First-principles data

InLaLu<sub>2</sub> (P4/mmm); PBEsol+SOC; density of states within about 0.2 eV of the Fermi energy 0.905 states/eV per atom